Q: What does MACE-MPA-0 (machine-learned potential) give for RuCoAl2 (Cmmm)?
A: The frequency of the lowest Γ-point optical mode (negative values denote imaginary frequencies) is 157.4 cm-1.